crystal	symmetry	method	modulus of rigidity (G) [GPa]	Young's modulus of elasticity [GPa]
La3YO6	R-3	r2SCAN meta-GGA	46	122
NiAs-type MgTe	P63/mmc	r2SCAN+rVV10	25	66
orthorhombic YInSn	Cmcm	r2SCAN meta-GGA	25	66
TiCo7	Fm-3m	r2SCAN meta-GGA	101	257
Cu2SiTeSe2	Imm2	r2SCAN meta-GGA	31	80
hexagonal Ru3Os	P63/mmc	DFT (PBEsol)	234	580
monoclinic Li3Ca2SbO6	C2/m	r2SCAN meta-GGA	46	116
tetragonal InSnBi	I41md	DFT (PBEsol)	14	37
LaBi	Fm-3m	r2SCAN meta-GGA	30	75
orthorhombic Zr3InH2	Ama2	r2SCAN meta-GGA	51	131
CaGd2Te4	I-42d	r2SCAN meta-GGA	22	56
monoclinic EuSnI4	P2/m	r2SCAN meta-GGA	5	12